DFT results

When interstitial H in delafossite AgScO2 [R-3m] is calculated with DD-RSH-CAM, the (+/−) CTL above the VBM is 3.20 eV and the (+/−) CTL below the CBM is 1.04 eV.